According to SevenNet-0 (machine-learned potential), LiCu2TaSe4 (space group P-42m) has a ΔH_f of -0.7 eV atom⁻¹.